Crystal & Method & Remark & Result \\
\hline
P4mm PbTiO3(100) on P63mc ZnS(10-10) [4H polytype] & r2SCAN+rVV10 with HSE06 band edges & - & ΔE$_v$ (film relative to the substrate) -0.457 eV; ΔE$_c$ (film relative to the substrate) -1.04 eV \\
fcc copper(110) deposited on cubic cesium auride (110) & r2SCAN+rVV10 & - & minimum interfacial distance 2.59 Å; interfacial dipole 2.13 eV \\
P63/mmc Ta4AlC3(0001) on R-3m GeSb2Te4(0001) & r2SCAN+rVV10 & - & minimum interfacial distance 2.75 Å; interfacial dipole 0.739 eV \\
tetragonal TaMoN(001) deposited on cubic cadmium sulfide (110), coincidence cell 2 & r2SCAN+rVV10 & - & minimum interfacial distance 2.67 Å; interfacial dipole -1.76 eV \\
R-3m GeSb2Te4(0001) on P-3m1 CaMg2Bi2(0001) & r2SCAN+rVV10 with HSE06 band edges & - & ΔE$_v$ (film relative to the substrate) -0.919 eV; ΔE$_c$ (film relative to the substrate) -1.26 eV \\
vertical gallium(II) sulfide/Bi$_2$Te$_2$Se heterostructure of monolayers & r2SCAN+rVV10 & - & adhesion energy 12.9 meV/Å^2; interlayer distance d 3.52 Å; interfacial dipole -0.0368 eV \\
β-Ga$_{1.25}$Al$_{0.75}$O$_3$/β-AlGaO$_3$ heterostructure, (001) orientation, at the in-plane lattice constant of β-AlGaO$_3$ & a dielectric-dependent hybrid+SOC & this method failed a lab check: barrier for holes & ΔE$_v$ (first layer relative to the second layer) 0.0741 eV \\
monoclinic Nb$_2$Se(100) deposited on tetragonal copper gallium sulfide (101) & r2SCAN+rVV10 & this method failed a lab check: work of separation & work of separation per unit area 1.10 J m-2 \\
orthorhombic sodium tetrafluoroaluminate (010) deposited on cubic strontium oxide (100) & r2SCAN+rVV10 & - & work of separation per unit area 0.709 J m-2; minimum interfacial distance 2.40 Å; interfacial dipole 0.0415 eV \\
gallium nitride/a-Ca$_{0.6}$Zr$_{0.4}$O$_{1.02}$N$_{0.25}$ interface & dielectric-dependent PBE0 & a learned potential made the glass & calculated insulator bandgap E$_g$ 4.21 eV \\
AlGaAs$_2$(110)/scandium arsenide interface & DFT (r2SCAN) & - & areal energy density of the interface 0.734 J m-2 \\
orthorhombic YCuS$_2$(001) deposited on trigonal neodymium oxyselenide (0001), coincidence cell 2 & r2SCAN+rVV10 & - & work of separation per unit area 0.615 J m-2; minimum interfacial distance 1.97 Å; interfacial dipole 0.219 eV \\